First-principles data

HSE gives Co on Sn's site in rutile SnO2 in P42/mnm (net spin 1 μB at charge 0 and 2 μB at charge -1, in a metastable form at charge -1) (remark: a lower electronic state was found; from an extrapolated curve; such barriers missed their lab check, and real ones can be far lower) a classical electron capture barrier at charge 0 from the configuration coordinate diagram of 0.03 eV. RPBE ΔSCF on r2SCAN+rVV10 geometries predicts that a C atom (in C7H9; bonded to H and 2 C; C-C 1.39 to 1.44 Å) of the adsorbed product of the step Ru(EtCp)2 → Ru(EtCp)* + EtCp* on Ir(111), with a quarter layer of O in fcc hollows (2×2) (coverage 0.98 per nm²) (remark: its lab check passed, but had no case like this; the product may have lower forms) has a binding energy of the C 1s photoemission line (zero at the Fermi level, calibrated using one measured line) of 283.36 eV. r2SCAN+rVV10 gives the band of the O-H stretch of weakly hydrogen-bonded OH bonded to Si (2 modes per cell) at the reacting site before the step Zn-O-H* + HfCl4 → Zn-O-HfCl3* + HCl (earlier: ZnMe2 binds at O-H and loses Me as CH4, then H2O replaces the grafted group's Me with OH, releasing CH4) on hydroxylated α-cristobalite SiO2(101) (single silanols, 4.9 OH/nm²) (1.6 nm² cell) (remark: not checked against measurements) an integrated IR absorption intensity per cell, polarised along the surface normal of 35 km/mol. PBE0-D3(BJ)//ωB97X-D3(BJ) gives an intermediate of the gas-phase protolysis MoCp2Cl2 + N2H4 → Mo(NH2NH)Cp2Cl + HCl (singlet, whose only reacting bonds are the old H-N and the new Mo-N) (remark: not checked against measurements) a ΔH_298 with respect to the isolated reactants of -39.0 kJ/mol. r2SCAN on r2SCAN+rVV10 geometries gives a Mo atom (bonded to 6 F, and to N of the surface) of intact adsorbed MoF6 on bare, unpassivated (10-10) GaN (coverage 1.01 per nm²) a ground-state Bader charge of Mo of 2.92 e. rev-vdW-DF2 predicts that a SiHI2 adsorbate on Si-terminated CoSi2(111) bearing 9.0 Cl atoms nm⁻² (1.12 nm² cell) (remark: may include a further rebuilding of the surface) has a shortest Si-Co distance (adsorbate Si, surface Co) of 2.38 Å, a longest iodine-silicon bond length in the adsorbate of 2.55 Å and a Si–H bond length in the adsorbate of 1.50 Å. r2SCAN+rVV10 predicts that a single Ru adatom on bare rutile TiO2(110) (remark: depends on the slab's thickness) has a nearest-neighbor O distance at the saddle point of the minimum-barrier hop of 1.97 Å, a transition-state height above the clean surface's topmost atom, for the lowest-barrier hop of 0.34 Å, a Bader charge at the saddle point of the lowest-barrier hop of 0.45 e and a magnitude of the adatom's Hirshfeld magnetic moment (spin only) at the easiest hop's transition state of 0.00 Bohr magnetons. PBEsol ΔSCF on HSE06 geometries gives an Al atom (bonded to 4 O at 1.68 to 1.87 Å; 3.0 Å from the defect's centre; 1.9 Å into the amorphous Al2O3 from the interface) at an O vacancy with added S (charge +6; 0.9 Å into the amorphous InGaZnO4 from the interface) in a stack of amorphous Al2O3/amorphous InGaZnO4 heterostructure (remark: atoms' shifts narrowly missed their lab check; one small model of the interface; includes a wider rearrangement of the stack; an unsure alignment; atoms move off their sites; the frozen core made Al's shifts 12% off in test molecules) an Al 2p core-level shift (CLS) referenced to the same atom in the defect-free cell of 1.22 eV, a ΔEB^initial(Al 2p) vs. the same atom without the defect of 1.22 eV and a final-state component of the Al 2p CLS vs. the same atom in the defect-free cell of 0.00 eV. TASK on r2SCAN geometries gives ZnSe (F-43m) with N on 6.25% of the Se sites (1.4×10²¹ cm⁻³) (periodic array of neutral dopants, at the undoped r2SCAN lattice, no spin-orbit coupling) (remark: the same calculation in HSE06 missed its lab check) a blue shift of the absorption edge of 0.094 eV, an optical (conductivity) effective mass of holes of 0.772 m₀ and an unscreened Drude plasma energy of 1.57 eV. HSE06 on r2SCAN geometries gives an O atom (bonded to 2 In and 1 Zn; 3.49 Å from the defect) at an O vacancy holding one H (charge +1; as H on metal; the missing O was bonded to 3 In; nearest metals In at 2.1 Å, In at 2.2 Å, In at 2.6 Å, Ga at 2.7 Å and Ga at 3.2 Å) in amorphous In-Ga-Zn-O (In:Ga:Zn = 2:1:3) (remark: such values missed their lab check; a learned potential made the glass) a C_Q(¹⁷O) of 5.54 MHz. ωB97M-V/SMD//B3LYP-D4 predicts that the aqueous cleavage of the Hf-O bond of Hf(OH)3-OAl(OH)2(H2O) (a cluster model of doped or mixed HfO2) by water (3 further explicit waters, in pure water, hydrolysis) (remark: this method missed its lab check; includes the metal's uptake of water; the metal may hold too few waters; forms with a further bridge, which can be much lower, were left out) has a Gibbs energy of activation Δ‡G from separated reactants (hafnium–oxygen bond cleavage, T = 25 °C) of -28.6 kJ/mol. HSE gives the vacancy-vacancy pair (v_Al–v_N) in wurtzite AlN in P63mc (net spin 1 μB at charge +1 and 0 μB at charge 0, in a metastable form at charge 0) (remark: the carrier changes its orbital on the way; such barriers missed their lab check, and real ones can be far lower) a Marcus activation energy for hole capture by the defect in charge state 0 of 0.31 eV. rev-vdW-DF2 gives ZrI adsorbed on Al-terminated D023-ZrAl3(110) a shortest Zr-Al distance (adsorbate Zr, surface Al) of 2.75 Å and a Zr–I bond length in the adsorbate of 2.73 Å. rev-vdW-DF2 predicts that the reaction Mo((CH3)3CN)2(N(CH3)2)2* → Mo((CH3)3CN)2(N(CH3)2)* + N(CH3)2* on Mo/Si-terminated tetragonal MoSi2(110) (remark: this method missed its lab check; only an estimate, as no saddle converged) has an activation energy (Ea) relative to the adsorbed reactant state of 0.53 eV and an ETS − E(gas-phase reactant) of -2.66 eV. optB88-vdW//rev-vdW-DF2 predicts that Co(iPr-amd)2 adsorbed on Co/Si-terminated CoSi(100) precovered with 5.1 Cl per nm² (1.56 nm² cell, iPr-amd: N,N'-diisopropylacetamidinate) (remark: the same calculation in rev-vdW-DF2 missed its lab check on clean surfaces; includes a transfer of charge that depends on the cell, and is probably overstated) has an E_ads (negative if bound) of -2.10 eV. r²SCAN gives the nearest metal to an H on metal at an O vacancy holding one H (charge +1) in amorphous In-Ga mixed oxide with a molar In-to-Ga ratio of 3:1 (remark: such values missed their lab check; a learned potential made the glass; some sites aren't minima in HSE06; some sites include a lasting rearrangement of the glass) a mean abs(C_Q) of ⁷¹Ga for 10 sites with Ga as that atom of 15.7 MHz, a minimum absolute ⁷¹Ga quadrupolar coupling constant C_Q among 10 sites where that atom is Ga of 7.8 MHz, a ⁷¹Ga nuclear quadrupole coupling constant C_Q (largest absolute value, 10 sites with Ga in that position) of 21.8 MHz, a SD (1σ) of absolute ⁷¹Ga C_Q values (10 Ga sites) of 4.3 MHz, a site-averaged size of the nuclear quadrupole coupling constant C_Q of ⁷¹Ga over 7 sites with 3 O and 1 H neighbors of 15.9 MHz and a site-averaged size of the nuclear quadrupole coupling constant C_Q of ⁷¹Ga over 3 sites with 4 O and 1 H neighbors of 15.3 MHz. r²SCAN predicts that dissolved Cu in ScAl in Pm-3m (rich limits set by the pure elements or spontaneous vacancies, ignoring other compounds) (remark: this method missed its lab check; this route is in doubt) has an equilibrium Ea for Al-vacancy-assisted diffusion from the ground-state site, Sc-rich of 3.15 eV and an activation energy for Al-vacancy-mediated diffusion at equilibrium under Al-rich conditions, referenced to the most stable site of 4.66 eV. transition-state theory with Eckart tunneling on r2SCAN-D4//ωB97X-D3(BJ) predicts that the gas-phase protolysis SiH(N(CH3)2)3 + HCOOH → SiH(N(CH3)2)2(OCHO) + HN(CH3)2 (remark: the same calculation in ωB97M-V missed its lab check on rates; overstated, as the saddle lies below the reactants) has a common logarithm of the high-pressure limiting rate coefficient in cm³ molecule⁻¹ s⁻¹ at 100 °C of -11.3, a common logarithm of the high-pressure limiting rate coefficient in cm³ molecule⁻¹ s⁻¹ at 200 °C of -12.2, a common logarithm of the high-pressure limiting rate coefficient in cm³ molecule⁻¹ s⁻¹ at 300 °C of -12.7 and a common logarithm of the high-pressure limiting rate coefficient in cm³ molecule⁻¹ s⁻¹ at 400 °C of -13.0. optB88-vdW on rev-vdW-DF2 geometries predicts that an ordered monolayer of the aminosilane C6H17NSi (O-H* + R-SiMe2(NMe2) → O-SiMe2R* + HNMe2, R = ethyl) on 4H-SiC(0001) surface with 1 ML OH (one per outermost Si atom) (3.05 molecules per nm², 1 per cell) (remark: not checked against measurements; on the hexagonally stacked one of this polytype's two terraces) has a grafting energy per molecule from the vapour onto the ungrafted surface (favourable when negative) of -0.65 eV. PBEsol ΔSCF on HSE06 geometries gives a Hf atom (bonded to 6 O at 1.97 to 2.40 Å; 3.1 Å from the defect's centre; 1.3 Å into the orthorhombic Hf0.5Zr0.5O2 from the interface) at an O vacancy with added N (charge +5; 1.4 Å into the amorphous SiO2 from the interface) in a stack of orthorhombic Hf0.5Zr0.5O2(100) on amorphous SiO2 (remark: atoms' shifts narrowly missed their lab check; one small model of the interface; the alloy is an ordered stand-in; includes a wider rearrangement of the stack; atoms move off their sites; a final state kept from drawing electrons into an empty level; the frozen core made Hf's shifts 21% too large in test molecules) a Hf 4f core-level binding-energy shift relative to the mean line inside the defect-free orthorhombic Hf0.5Zr0.5O2 of 1.24 eV, an initial-state part of the Hf 4f shift relative to the mean line inside the orthorhombic Hf0.5Zr0.5O2 without the defect of 1.11 eV and a screening part of the Hf 4f XPS chemical shift, measured from the mean line position within the orthorhombic Hf0.5Zr0.5O2 with the defect absent of 0.13 eV. RPBE//r2SCAN+rVV10 predicts that the reaction AlMe3 → AlMe2* + Me* (dissociative adsorption) on bare WO3(001) in the monoclinic phase (1.08 nm² cell) (remark: not checked against measurements; charge probably enters the slab's conduction band, so it's sensitive to the k-mesh and method) has an adsorption energy before reaction (negative if bound) of 0.04 eV. r2SCAN+rVV10 predicts that the reaction O(g) → O(surface) on Ge(100)-(2×1), with one Cl on each dimer atom, after adsorbing 18.8 O per nm² (1.28 nm² cell) (remark: this method missed its lab check on metals; a rebuilt layer, which a real surface needn't reach) has an average ΔE of reaction over the coverage range from zero to the present coverage of -5.39 eV. HSE06 (relaxed in HSE06) gives Cl on O's site in amorphous InGaZnO4 (cooled at 270 K/ps) (remark: a learned potential made the glass; not checked against measurements) a width (standard deviation) of the distribution over sites of V_O filling energies (from half a molecule of Cl2, charge going from 0 to +1, EF = E_CBM) of 0.59 eV and a width (standard deviation) of the distribution over sites of V_O filling energies (from half a molecule of Cl2, charge going from +2 to +1, EF = E_CBM) of 1.12 eV. LAK on r2SCAN geometries gives an O atom (bonded to 2 Ga and 1 Zn; 2.63 Å from the defect) at an O vacancy (charge +2; the missing O was bonded to 2 Ga and 1 Zn; nearest metals Ga at 1.9 Å, Ga at 2.1 Å, Zn at 2.5 Å, Ga at 3.4 Å and Ga at 3.5 Å) in amorphous Ga-Zn oxide (Ga:Zn = 2:1) (remark: such values missed their lab check; a learned potential made the glass) a C_Q(¹⁷O) of 4.69 MHz. LAK on r2SCAN geometries gives an O atom (bonded to 2 In and 1 Zn; 1.52 Å from the defect) at interstitial H (charge +1; as a hydroxyl; nearest metals Zn at 2.2 Å, In at 2.5 Å, Zn at 2.5 Å, In at 2.5 Å and In at 2.6 Å) in amorphous In-Ga-Zn-O (In:Ga:Zn = 5:1:6) (remark: such values missed their lab check; a learned potential made the glass) a C_Q(¹⁷O) of 3.62 MHz. ωB97M-V/C-PCM//B3LYP-D4 gives the aqueous oxidation of the Si-Si bond of SiHF2-SiH3 (a cluster model of silicon) by HO2⁻ (3 further explicit waters, etchant at 1 mol/L, a second alternative to the lowest path found, multistep oxidation) (remark: this method missed its lab check; rough, as a constrained structure stands in for a saddle) a free energy of activation ΔG_act (25 °C, max. rise from reactants or any prior minimum) of 39.9 kJ/mol. HSE gives the carbon-carbon pair (C_B–C_B) in c-BN (in its lowest form at each charge) (remark: not checked against measurements) a P_min (q = 0), lowest principal value of the elastic dipole tensor Pij (P > 0 for expansion) of -5.8 eV, a middle principal value of the elastic dipole tensor Pij at q = 0 (positive = expands the crystal) of 11.7 eV and a largest principal value of the elastic dipole tensor in charge state 0 (positive for lattice expansion) of 12.2 eV. ωB97M-V/SMD//B3LYP-D4 gives the aqueous reaction of water with the SiGe model cluster GeH2(SiH3)-SiH3 that breaks the Ge–Si bond (1 further explicit water, in pure water, direct path with no adduct) (remark: this method missed its lab check) an E_elec(RC) rel. to isolated reactants of -14.7 kJ/mol, a relative electronic energy of the TS (Ge-O formation, Ge-Si cleavage, one H transfer) vs. separated reactants of 171.8 kJ/mol and a relative electronic energy of the product complex (separated reactants set to zero) of -2.2 kJ/mol. r2SCAN+rVV10 on r2SCAN geometries gives Ni_i in amorphous Y2Si2O7 (charge 0, mean over cells' lowest sites) (remark: not checked against measurements; a learned potential made the glass; the glass settled further in some cells) a formation energy in the Ni-rich limit (bulk Ni reference) of 1.90 eV and a solution energy relative to a free Ni atom of -2.95 eV. DD-PBE0 on HSE06 geometries predicts that the arsenic-beryllium pair (As_C–Be_C) in diamond (C) (charge 0, spin 1/2, about C3v symmetry, nucleus: C with 4 C at 1.53 to 1.54 Å, 4.91 Å from the atom with the most spin, mean of 3 alike) has a ¹³C Fermi contact term a of 13.7 MHz, a dipolar ¹³C hyperfine coupling constant T (A∥ = a_iso + 2T) of 2.19 MHz and an integrated spin magnetization in the atom's Voronoi volume of 0.016 electrons. PBEsol on r2SCAN geometries predicts that Ge on Ti's site in amorphous Ti42Si8N50 (mean over sites) (remark: not checked against measurements; a learned potential made the glass; some hops don't start from their lowest state; sites were chosen for an easy hop of the host's atom) has a solute–vacancy binding energy for an adjacent Ti vacancy (positive = attraction) of 0.41 eV. RPBE predicts that B diffusion along the Σ13 (431)[-111] symmetric tilt grain boundary in bcc W (remark: the same calculation in r2SCAN missed its lab check) has a solute segregation energy from the preferred site in bulk tungsten (negative for binding) of -2.99 eV.